Simulation summary

| Crystal | Space group | Theory | Result |
|---|---|---|---|
| IrS4 | P21/c | r2SCAN+rVV10 | nearest neighbours (S–S) 2.04 Å; nearest neighbours (Ir–S) 2.33 Å |
| Sc2IrGa5 | I4/mmm | r²SCAN | interband ε2 (3 eV) 16; interband ε2 (5 eV) 9.2 |
| Mo3NbVW | P21/m | r²SCAN | states at the Fermi level per eV per atom of its element (Nb 4d) 0.41; states at the Fermi level per eV per atom of its element (V 3d) 0.66; states at the Fermi level per eV per atom of its element (W 5d) 0.30; states at the Fermi level per eV per atom of its element (Mo 4d) 0.36 |
| InMgO4V | P41 | r2SCAN+U | electron density of states mass 17 m_e; effective density of conduction states at 300 K 1.7e+21 per cm³; distance to the next conduction band of its spin 0.00 eV; distance to the conduction bottom of the other spin 0.33 eV; hole mass 7.9 m_e; hole density of states mass 5.9 m_e |
| GePd2SbSr | P4/nmm | r²SCAN | interband ε2 (0.5 eV) 52; interband ε2 (0.75 eV) 38; interband ε2 (1 eV) 31; interband ε2 (1.25 eV) 20; interband ε2 (1.5 eV) 15; interband ε2 (2 eV) 8.5 |
| La5MnPb3 | Pbcm | r²SCAN | states at Fermi level with spin-orbit coupling 0.60 per eV per atom |
| melilite-type Eu2MgO7Si2 | - | r²SCAN | quadrupole coupling size (Mg) 6.42 MHz; highest NQR line (Mg) 1.93 MHz; field gradient Vzz (Si) 3.60 ×10²¹ V/m²; field gradient's asymmetry (Si) 0.68 |
| BaCaMnTe3 | Cmcm | HSE | calculated band gap 2.05 eV |
| Ho2O4SeSi | Pbcm | r²SCAN | electrons per atom (filled shells, Se 4p) 4.8; band centre from the valence band top (filled shells, Se 4p) -1.85 eV |
| CeRh3 | Pm-3m | r²SCAN | reflectance (450 nm) 53 %; reflectance (550 nm) 54 %; reflectance (633 nm) 72 %; reflectance (650 nm) 73 % |
| Cu2Se2Tl | I4/mmm | r²SCAN | bulk modulus 43 GPa |
| Ce2K3NpSe6 | C2/m | r2SCAN+rVV10 | sizes of spin moments (with spin-orbit coupling, Ce) 1.02 μB; sizes of spin moments (with spin-orbit coupling, Np) 3.57 μB; net spin moment (with spin-orbit coupling) 5.86 μB per formula unit |
| BrCl3Gd2H2 | P3m1 | r2SCAN+rVV10 | nearest neighbours (Gd–H) 2.20 Å; nearest neighbours (Gd–Cl) 2.80 Å; nearest neighbours (H–Br) 2.92 Å |
| Ca2SiO4 (C2S) | C2/c | r²SCAN | nearest neighbours (Si–O) 1.60 Å; nearest neighbours (Ca–O) 2.20 Å |
| PtIn5 | I4/mcm | r²SCAN | absorption of a small sphere in water (400 to 700 nm) 8.2 μm²/μm³; absorption of a small sphere in water (700 to 1350 nm) 2.1 μm²/μm³ |
| As5Ba8F | I-4 | HSE | calculated band gap 1.48 eV |